Simulation summary

Crystal  Symmetry  Functional  Result
Bi₂Ni₆O₁₁  P-1  r2SCAN+U  energy of formation -1.09 eV per atom
Zr₂RuCu  Fm-3m  r2SCAN meta-GGA  density 8.29 g/cm³; energy above competing phases 67 meV/atom; cohesive energy 5.77 eV/atom; states at Fermi level 0.68 per eV per atom
BiMnO₂F₂  C2/c  r2SCAN+rVV10  density 7.05 g/cm³; energy above competing phases 47 meV/atom; cohesive energy 4.48 eV/atom
AcTaO₄  P2/c  HSE06 hybrid DFT  theoretical least direct gap 5.77 eV
MnCo₂As  I-4  r2SCAN meta-GGA  density 7.99 g/cm³; energy above competing phases 188 meV/atom; cohesive energy 3.95 eV/atom; states at Fermi level 0.30 per eV per atom
Ca₃CrSbO₃  P6₃/m  r2SCAN+rVV10  density 3.94 g/cm³; energy above competing phases 152 meV/atom; cohesive energy 5.06 eV/atom
Fe₇Al  Im-3m  r2SCAN meta-GGA  energy of formation -0.10 eV per atom
HgMnO₃  Pnma  r2SCAN+U  density 9.40 g/cm³; energy above competing phases 138 meV/atom